| crystal | symmetry | method | remark | highest zone-center phonon frequency [cm⁻¹] |
|---|---|---|---|---|
| Ba2CaPbTe4 | P2/m | r2SCAN meta-GGA | without LO-TO splitting | 163 |
| Lu5InWO12 | P1 | GGA-PBEsol | without LO-TO splitting | 802 |